Simulation summary

Within r²SCAN, a (101)-oriented Co2Ni3Cu surface [P4/mmm] (top layer CoNi, then NiCu) is found to have an outward relaxation of surface Ni atoms relative to the slab center of -0.11 Å and an outward relaxation of surface Co atoms relative to the slab center of -0.15 Å.

Within HSE06, carbon on the oxygen site (CO) in o'-phosphorus pentoxide [Pnma] (8d site (0.13, 0.0, 0.29)) is found to have a (+2/+1) defect level above the top of the valence band of 0.56 eV, a (+2/+1) defect level below the bottom of the conduction band of 6.88 eV, a (+1/0) defect level above the top of the valence band of 2.85 eV, a donor ionization energy (+1/0) of 4.59 eV, an acceptor ionization energy (0/-1) of 4.56 eV and a (0/-1) defect level below the bottom of the conduction band of 2.87 eV.

a (001)-oriented ZnInGaTeSe3 surface [P1] (top layer half a plane of Te, then Ga, from the bulk band edges) was studied in HSE06, where its electron affinity χ equals 4.13 eV.

Within r2SCAN+U, a (010)-oriented Ti2VO4 surface [Fdd2] (top layer 2 O, then Ti2V, from the bulk band edges) is found to have an electron affinity χ of 3.36 eV.